formula & symmetry & case & measured & theory & result \\
\hline
Y2MnFeO6 & Fm-3m & - & - & PBE & volume 11.1 Å³/atom \\
RbF & No. 216 & - & RbF (phase not stated): band gap = 10.3 eV (single crystal, direct) & GW (G₀W₀@PBE) & computed bandgap 8.11 eV \\
Nb2SSe2Te & P3m1 & +1% biaxial strain in the (0001) plane & - & optB88-vdW & electronic DOS in a window of about ±0.2 eV centered on the Fermi energy 1.033 states/eV per atom; strain energy E$_{s}$ 2.500 meV atom⁻¹; avg. in-plane stress (+ = tension) 1.623 GPa \\
O3-CoLiO2 & - & - & - & BLYP & minimum optical phonon frequency ω$_{min}$ at the Γ point (imaginary modes negative) 183.1 1/cm \\